SnGeS3 (space group P21/c), sheet, 2 layers | r2SCAN+rVV10 | average distance from each atom to its closest neighbor: 2.291 Å | vertical height h between the lowest and highest atoms: 14.38 Å | mean spacing of neighbouring layers: 7.103 Å
(001)-oriented PdSbF6 surface (space group Fm-3m, cubic), slab thickness = 12.5 Å | r²SCAN | average distance from each atom to its closest neighbor: 1.960 Å | slab thickness d between the centres of the outermost atoms: 12.35 Å | minimum nearest-neighbour distance: 1.870 Å
(001)-oriented Ti2ZnO surface (space group Cmcm, orthorhombic), slab thickness = 6.2 Å | r²SCAN | average distance from each atom to its closest neighbor: 2.162 Å | slab thickness d between the centres of the outermost atoms: 4.526 Å | minimum nearest-neighbour distance: 1.935 Å
(101)-oriented La2Ni2Ag surface (space group P4/mbm, tetragonal), slab thickness = 8.5 Å | r²SCAN | average distance from each atom to its closest neighbor: 2.590 Å | slab thickness d between the centres of the outermost atoms: 7.738 Å | minimum nearest-neighbour distance: 2.304 Å
(100)-oriented Ba2YO3F surface (space group P4/nmm, tetragonal), slab thickness = 6.5 Å | HSE06 | average distance from each atom to its closest neighbor: 2.323 Å | slab thickness d between the centres of the outermost atoms: 4.458 Å | minimum nearest-neighbour distance: 2.122 Å
InGaPSb (space group P3m1), (11-20) surface, 6.3 Å film | r²SCAN | average distance from each atom to its closest neighbor: 2.494 Å | slab thickness d between the centres of the outermost atoms: 5.141 Å | minimum nearest-neighbour distance: 2.345 Å
La4RuAu (space group C2/c), (001) surface, 12.2 Å film | r²SCAN | average distance from each atom to its closest neighbor: 2.790 Å | slab thickness d between the centres of the outermost atoms: 12.05 Å | minimum nearest-neighbour distance: 2.374 Å
(001)-oriented V2Ni3 surface (space group Cmcm, orthorhombic), slab thickness = 4.1 Å | PBEsol | average distance from each atom to its closest neighbor: 2.318 Å | slab thickness d between the centres of the outermost atoms: 1.978 Å | minimum nearest-neighbour distance: 2.302 Å
(110)-oriented Mg2STe surface (space group I-42d, tetragonal), slab thickness = 8.6 Å | HSE06 | average distance from each atom to its closest neighbor: 2.484 Å | slab thickness d between the centres of the outermost atoms: 6.970 Å | minimum nearest-neighbour distance: 2.356 Å
CaPtAuAl2 (space group P4/nmm), (100) surface, 8.6 Å film | r²SCAN | average distance from each atom to its closest neighbor: 2.623 Å | slab thickness d between the centres of the outermost atoms: 6.938 Å | minimum nearest-neighbour distance: 2.453 Å
WSi (space group P4/nmm), (110) surface, 11.2 Å film | r²SCAN | average distance from each atom to its closest neighbor: 2.551 Å | slab thickness d between the centres of the outermost atoms: 9.166 Å | minimum nearest-neighbour distance: 2.519 Å
(11-20)-oriented InSnSb surface (space group P3m1, trigonal), slab thickness = 4.3 Å | r²SCAN | average distance from each atom to its closest neighbor: 2.879 Å | slab thickness d between the centres of the outermost atoms: 2.643 Å | minimum nearest-neighbour distance: 2.876 Å
(100)-oriented LaPtGe3 surface (space group P2/m, monoclinic), slab thickness = 4.2 Å | r²SCAN | average distance from each atom to its closest neighbor: 2.640 Å | slab thickness d between the centres of the outermost atoms: 2.820 Å | minimum nearest-neighbour distance: 2.504 Å
Mg2Cd3S3Te2 (space group R3m), (11-20) surface, 8.5 Å film | HSE06 | average distance from each atom to its closest neighbor: 2.518 Å | slab thickness d between the centres of the outermost atoms: 7.582 Å | minimum nearest-neighbour distance: 2.365 Å
(001)-oriented potassium hexafluoroantimonate surface (space group Fm-3m, cubic), slab thickness = 13.6 Å | PBEsol | average distance from each atom to its closest neighbor: 1.992 Å | slab thickness d between the centres of the outermost atoms: 12.94 Å | minimum nearest-neighbour distance: 1.887 Å
LiScI4 (space group C2/m, monoclinic), isolated sheet, 4-layer-thick film | HSE06+D3 | average distance from each atom to its closest neighbor: 2.874 Å | vertical height h between the lowest and highest atoms: 23.97 Å | mean spacing of neighbouring layers: 6.850 Å
(100)-oriented ScRu4Sn6 surface (space group I-42m, tetragonal), slab thickness = 10.2 Å | r²SCAN | average distance from each atom to its closest neighbor: 2.625 Å | slab thickness d between the centres of the outermost atoms: 9.053 Å | minimum nearest-neighbour distance: 2.393 Å
(010)-oriented monoclinic gadolinium niobate surface, slab thickness = 16.5 Å | PBEsol | average distance from each atom to its closest neighbor: 1.940 Å | slab thickness d between the centres of the outermost atoms: 15.69 Å | minimum nearest-neighbour distance: 1.831 Å
(010)-oriented BaSr5O6 surface (space group C2/m, monoclinic), slab thickness = 11.0 Å | HSE06 | average distance from each atom to its closest neighbor: 2.429 Å | slab thickness d between the centres of the outermost atoms: 9.094 Å | minimum nearest-neighbour distance: 2.403 Å
(100)-oriented perovskite neodymium scandate surface, slab thickness = 5.7 Å | PBEsol | average distance from each atom to its closest neighbor: 2.051 Å | slab thickness d between the centres of the outermost atoms: 4.627 Å | minimum nearest-neighbour distance: 1.968 Å
HfTaTi2Se8 (space group Cm, monoclinic), isolated sheet, 1L | r2SCAN+D3(BJ) | average distance from each atom to its closest neighbor: 2.566 Å | vertical height h between the lowest and highest atoms: 3.162 Å | a: 3.588 Å | b: 12.44 Å
(100)-oriented Ti3Sn2N5 surface (space group C2/m, monoclinic), slab thickness = 5.0 Å | PBEsol | average distance from each atom to its closest neighbor: 2.039 Å | slab thickness d between the centres of the outermost atoms: 3.917 Å | minimum nearest-neighbour distance: 1.904 Å
La5AgZn4 (space group P4/mmm), (110) surface, 10.5 Å film | r²SCAN | average distance from each atom to its closest neighbor: 3.133 Å | slab thickness d between the centres of the outermost atoms: 8.096 Å | minimum nearest-neighbour distance: 3.077 Å
ZrTi2Sn2Se10 (space group C2/m, monoclinic), isolated sheet, 1L | r2SCAN+D3(BJ) | average distance from each atom to its closest neighbor: 2.610 Å | vertical height h between the lowest and highest atoms: 3.243 Å | a: 3.713 Å | b: 32.34 Å